First-principles data

cadmium zinc sulfide CdZn5S6 [R3, No. 146], Te atom occupying a S lattice site (Te_S) (site 4 of 4), 1/12 substitution by DD-r2SCANH → theoretical largest eigenvalue gap in the neighborhood of the Fermi level 3.396 eV, theoretical HOMO-LUMO gap 3.396 eV
sodium lutetium chloride Na3LuCl6 [R-3, No. 148] by AM05 → theoretical largest eigenvalue gap in the neighborhood of the Fermi level 5.512 eV, theoretical HOMO-LUMO gap 5.512 eV
Pb5CdSe3Te3 [P3m1], neutral Se-on-Te antisite (site 1 of 3), 36-atom cell by r²SCAN → theoretical largest eigenvalue gap in the neighborhood of the Fermi level 0.853 eV, theoretical HOMO-LUMO gap 0.853 eV
GaSF, I atom occupying a S lattice site (I_S) in a sheet, 1/12 substitution by AM05 → theoretical largest eigenvalue gap in the neighborhood of the Fermi level 3.341 eV, theoretical HOMO-LUMO gap 0.000 eV
lithium strontium copper fluoride LiSrCuF6 [P312, No. 149] by DD-RSH-CAM (remark: doubtful) → theoretical largest eigenvalue gap in the neighborhood of the Fermi level 9.520 eV
cesium lithium bromide Cs3Li2Br5 [Imm2, No. 44], neutral Br monovacancy (V_Br) (3-fold site), supercell of 30 atoms by HSE06 → theoretical largest eigenvalue gap in the neighborhood of the Fermi level 3.604 eV, theoretical HOMO-LUMO gap 0.850 eV, net spin magnetisation per cell 1 μB, largest on-site spin moment 0.054 μB
WNaKO2F4 [P4/nmm, No. 129], neutral O monovacancy (V_O) (site 1 of 2), supercell of 36 atoms by r²SCAN → theoretical largest eigenvalue gap in the neighborhood of the Fermi level 1.315 eV, theoretical HOMO-LUMO gap 0.000 eV
In3GaTe2Se2 [R3m], neutral Se-on-Te antisite (site 1 of 2), 32-atom cell by TPSSh → theoretical largest eigenvalue gap in the neighborhood of the Fermi level 0.517 eV, theoretical HOMO-LUMO gap 0.517 eV
TiGe3O8 [P2/m, No. 10] by DD-RSH-CAM → theoretical largest eigenvalue gap in the neighborhood of the Fermi level 4.548 eV, theoretical HOMO-LUMO gap 4.548 eV
chalcopyrite ZnSnP2 [I-42d], Zr substituting for Sn, 1 in 8 by LDA → theoretical largest eigenvalue gap in the neighborhood of the Fermi level 0.896 eV, theoretical HOMO-LUMO gap 0.896 eV [experiment: undoped ZnSnP2 (chalcopyrite, I-42d): band gap 1.45 eV]
Ru2As3P [Pm] by rVV10 (remark: doubtful: the k-points may have missed a band edge, or a crossing of bands) → theoretical largest eigenvalue gap in the neighborhood of the Fermi level 0.417 eV, theoretical HOMO-LUMO gap 0.417 eV
TiZrGe4O12 [C2, No. 5], neutral interstitial Li (Li_i), supercell of 36 atoms by LC-ωPBE (remark: doubtful) → theoretical largest eigenvalue gap in the neighborhood of the Fermi level 7.737 eV
HgCoC4N4Se4 [P1] by PBEsol → theoretical largest eigenvalue gap in the neighborhood of the Fermi level 0.870 eV, theoretical HOMO-LUMO gap 0.870 eV
Ga6P2As3Sb [Pmm2, No. 25], Mg atom occupying a Ga lattice site (Mg_Ga) (site 1 of 4), 1/12 substitution by HSE06 → theoretical largest eigenvalue gap in the neighborhood of the Fermi level 0.677 eV, theoretical HOMO-LUMO gap 0.000 eV
CdZn3S2Te2 [R3m], Al substituting for Zn (next to 1 S and 3 Te), 1 in 12 by HSE06 → theoretical largest eigenvalue gap in the neighborhood of the Fermi level 0.623 eV, theoretical HOMO-LUMO gap 0.000 eV
MnB2GeO6 [R-3, No. 148], neutral O monovacancy (V_O), supercell of 40 atoms by TASK → theoretical largest eigenvalue gap in the neighborhood of the Fermi level 3.991 eV, theoretical HOMO-LUMO gap 3.991 eV
barium copper oxide BaCu2O2 [I4_1/amd, No. 141] by HSE06 → theoretical largest eigenvalue gap in the neighborhood of the Fermi level 2.618 eV, theoretical HOMO-LUMO gap 2.618 eV
Pb2ZrTiO6 [Pmm2], F substituting for O (next to 2 Ti), 8.33% F by PBEsol → theoretical largest eigenvalue gap in the neighborhood of the Fermi level 2.133 eV, theoretical HOMO-LUMO gap 0.000 eV
lanthanum silver fluoride LaAg5F8 [I-4m2, No. 119], Cd atom occupying an Ag lattice site (Cd_Ag) (site 2 of 2), 1/10 substitution by r2SCAN+SOC → theoretical largest eigenvalue gap in the neighborhood of the Fermi level 0.983 eV, theoretical HOMO-LUMO gap 0.000 eV
AlB2As3 [P3m1, No. 156], neutral Al monovacancy (V_Al), supercell of 54 atoms by r²SCAN → theoretical largest eigenvalue gap in the neighborhood of the Fermi level 0.291 eV, theoretical HOMO-LUMO gap 0.000 eV
LaZr2NbO8 [I-4], neutral Li interstitial, 24-atom cell by HSE06 → theoretical largest eigenvalue gap in the neighborhood of the Fermi level 3.489 eV, theoretical HOMO-LUMO gap 0.768 eV, net spin magnetisation per cell 1 μB, largest on-site spin moment 0.369 μB
lithium azide [C2/m, No. 12], Na atom occupying a Li lattice site (Na_Li), 1/12 substitution by r2SCAN+D3(BJ) → theoretical largest eigenvalue gap in the neighborhood of the Fermi level 4.154 eV, theoretical HOMO-LUMO gap 4.154 eV
cotunnite HfO2 [Pnma], Ca substituting for Hf, 1 in 16 by RS-DDH (remark: doubtful: the run may have ended in a false, metastable or unconverged electronic or spin state) → theoretical largest eigenvalue gap in the neighborhood of the Fermi level 4.044 eV, theoretical HOMO-LUMO gap 0.000 eV, largest on-site spin moment 0.637 μB [experiment: undoped HfO2 (phase not stated): band gap 5.9 eV]
dolomite-type CaB2SnO6, neutral interstitial H (H_i), supercell of 40 atoms by r²SCAN → theoretical largest eigenvalue gap in the neighborhood of the Fermi level 2.616 eV, theoretical HOMO-LUMO gap 0.869 eV